Ti₂BC (space group No. 11) / GGA-PBE / DOS near EF (about ±0.2 eV) 0.414 states/eV per atom
(0001) AuAg₃ surface (space group No. 194), d_slab = 7.2 Å / PW91 (remark: doubtful) / DOS near EF (about ±0.2 eV) 0.476 states/eV per atom
ordered Ga₀.₅Al₀.₅Sb (space group No. 8) / GGA-PBE / DOS near EF (about ±0.2 eV) 0.398 states/eV per atom
Li (lithium), film, in (11-20) orientation,, approximately 8 Å thick, with Sc on the outermost Li sites / DFT-LDA / DOS near EF (about ±0.2 eV) 2.122 states/eV per atom